First-principles data

* GeLaMoN (P4/nmm): PET-OMat-S (machine-learned potential) softest optical mode frequency at q = 0 (negative if unstable) 32.81 cm^-1